With r²SCAN+rVV10 for the defects, against the other code's G0W0 band edges, we obtain for Hf5Sn7O24 (P1) a p-type pinning level above the G0W0 valence band edge of 1.47 eV.
Calculations on GaVI3 (R3c) with HSE06 hybrid DFT yield a calculated smallest direct band-gap energy Eg,dir of 2.65 eV.
Calculations on Yb2Mo3O12 (P-421m) with r2SCAN meta-GGA yield a formation enthalpy of -2.57 eV/atom.
With r2SCAN meta-GGA, we obtain for ScAlO3 (P63cm) a volumetric mass density of 3.89 g cm⁻³, an E_hull (compound itself excluded from the hull) of 12 meV per atom and a cohesion energy of 6.80 eV/atom. Measurements on ScAlO3 (perovskite, Pnma) find a density of 4.28 g/cm³.